Simulation summary

WSSe (space group R3m) (+0.5% biaxial strain in the (0001) plane) was studied in rev-vdW-DF2, where its frequency of the lowest Γ-point optical mode (negative values denote imaginary frequencies) equals 198.9 cm^-1. Within HISS+SOC, B1 HfC (remark: without LO-TO splitting) is found to have an ω_max(Γ) of 412 cm^-1. Within PET-OMAD-S (machine-learned potential), α-B (space group R3̄m) (at 5 GPa) (remark: without LO-TO splitting) is found to have an ω_max(Γ) of 1173 cm^-1. MgCd3HgO5 (space group P1) was studied in MACE-MPA-0 (machine-learned potential), where its ΔH_f equals -1.30 eV atom⁻¹. Within evGW@r2SCAN, Ag₂Pb₂S₃ (space group C2/m) (on the lattice of Na2Pb2S3) is found to have a calculated E_gap of 1.63 eV. enargite-type Cu₃PS₄ (-1.5% biaxial strain in the (010) plane) was studied in PBEsol, where its strain energy E_s equals 3.819 meV/atom and its avg. in-plane stress (+ = tension) equals -2.450 GPa. Ti2CoAl3 (space group R-3m) (at 2 GPa) was studied in HSE06 (remark: without LO-TO splitting), where its ω_max(Γ) equals 556 cm^-1. Within r2SCAN, BaPbF₆ (space group R3̄m) is found to have a calculated E_gap of 3.87 eV.